Simulation summary

Crystal & System & Functional & Remark & Stable charge q for E$_{V}$ ≤ E$_{F}$ ≤ E$_{C}$ of Si [e] \\
\hline
ordinary near-interfacial Si-Si bond in atomistic model 2 of SiO$_{2}$ on a Si(110) substrate & 1.9 Å from interface 2 into the Si, bonds to 1 O and 3 Si & HISS & one site in one model; shallow levels aren't counted & 0.00 \\
an N dangling bond (backed by two Si) with added H near the interface of Si3N4 on Si(001) & 3.1 Å into the amorphous Si3N4 from interface 1 & r²SCAN & one site in one model; shallow levels aren't counted; a lower structure may be missing & 0.00 \\
F-decorated •Si≡Si_3 center in the near-interface region of a HfO$_{2}$/Si(001) stack & 0.6 Å deep in Si, interface 1, top HfO$_{2}$/Si(001) interface & r²SCAN & one site in one model; shallow levels aren't counted; a lower structure may be missing & 0.00 \\
Si dangling bond (backed by two N and one O) with added SH near the interface of Si4O5N2 on Si(001) & 1.9 Å into the a-Si$_{4}$O$_{5}$N$_{2}$ from interface 1 & HSE & one site in one model; shallow levels aren't counted; a lower structure may be missing & 0.00 \\
Si dangling bond (backed by two Si and one O) with P in place of the Si near the interface of La-doped HfO2/SiO2 on Si(001) & interface 4 (lower Si(001) face in contact with SiO$_{2}$), 0.4 Å into the Si & HISS & one site in one model; shallow levels aren't counted & 0.00 \\
Si dangling bond (backed by two Si and one O) with added OH near the interface of Al2O3 on Si(001) & interface 2 (lower Si(001) face in contact with Al$_{2}$O$_{3}$), 0.6 Å into the Si & r²SCAN & one site in one model; shallow levels aren't counted; a lower structure may be missing; the passivant also bonds to other atoms & 0.00 \\